CH2CHCH2NC adsorbed on Ni-terminated δ-Ni2Si(100) (axes b < a < c) / r2SCAN+rVV10//rev-vdW-DF2 (remark: the same calculation in rev-vdW-DF2 missed its lab check) / formation energy (against CH4(g), NH3(g) and H2(g)): 4.70 eV
monoclinic HfO2 (P21/c), F on O's site next to interstitial H, in its lowest form at each charge / r²SCAN (remark: not checked against measurements) / lowest principal value of the elastic dipole (positive if it expands the crystal) (charge 0): -2.5 eV / middle principal value of the elastic dipole (positive if it expands the crystal) (charge 0): 1.7 eV / highest principal value of the elastic dipole (positive if it expands the crystal) (charge 0): 5.7 eV